{"formula": "V_O + H near the interface of a-HfO₂ on a-SiO₂", "case": "5.5 Å into the amorphous HfO2 from interface 1", "xc": "HISS", "remark": "one site in one model; shallow levels aren't counted; the passivant doesn't stay bonded at the defect", "stable charge state at the VBM of amorphous HfO₂ [e]": 3, "stable charge state at the CBM of amorphous HfO₂ [e]": 1}